Q: What does PBEsol give for AlBN2 [No. 156] (+2% (0001) biaxial strain)?
A: The strain component in the direction normal to (0001) is -0.736 %.

Q: What does PBEsol give for SnSi2Ge3 [No. 156] (+2% (0001) biaxial strain)?
A: The strain component in the direction normal to (0001) is -0.802 %.

Task: estimate the PBE result for Mg7SeTe6 [R-3m] (+1.2% biaxial strain in the (0001) plane).
Answer: strain component in the direction normal to (0001) -0.733 %

Task: estimate the PBEsol result for Ti3Mo3C4Si2 [No. 156] (+0.8% (0001) biaxial strain).
Answer: strain component in the direction normal to (0001) -0.778 %

Task: estimate the PBEsol result for Ti6VC2N5 [R3m] (+0.5% biaxial strain in the (0001) plane).
Answer: strain component in the direction normal to (0001) -0.318 %

Task: estimate the PBEsol result for Zn2Sn3O8 (zinc tin oxide) [No. 186] (-2% (0001) biaxial strain).
Answer: strain component in the direction normal to (0001) 2.357 %

Q: What does PBEsol give for PbSnSSe [No. 160] (+2% (0001) biaxial strain)?
A: The strain component in the direction normal to (0001) is -2.188 %.

Q: What does PBEsol give for β-trisilicon tetranitride [No. 176] (-2% (0001) biaxial strain)?
A: The strain component in the direction normal to (0001) is 0.954 %.

Q: What does PBE give for Ga2Al4AsPSb4 [No. 156] (-0.8% (0001) biaxial strain)?
A: The strain component in the direction normal to (0001) is 0.386 %.

Q: What does PBEsol give for Bi2MnFeO6 (bismuth manganese iron oxide) [No. 146] (-3% (0001) biaxial strain)?
A: The strain component in the direction normal to (0001) is 3.836 %.

Q: What does PBEsol give for SnSi4 [R3m] (-0.75% biaxial strain in the (0001) plane)?
A: The strain component in the direction normal to (0001) is 0.389 %.

Q: What does PBE give for Ti3P2S3 [P-62m] (-1.5% biaxial strain in the (0001) plane)?
A: The strain component in the direction normal to (0001) is 0.924 %.

Task: estimate the PBEsol result for ZnCdW2O6 [R32] (-4.5% biaxial strain in the (0001) plane).
Answer: strain component in the direction normal to (0001) 11.34 %

Task: estimate the PBE result for GdInN2 [R-3m] (+1% biaxial strain in the (0001) plane).
Answer: strain component in the direction normal to (0001) -0.628 %

Q: What does PBE give for Hf3Ti2N5 (hafnium titanium nitride) [No. 166] (-2.4% (0001) biaxial strain)?
A: The strain component in the direction normal to (0001) is 1.912 %.

Q: What does PBE+D3(BJ) give for Sn2S3Se [No. 156] (+0.75% (0001) biaxial strain)?
A: The strain component in the direction normal to (0001) is -0.642 %.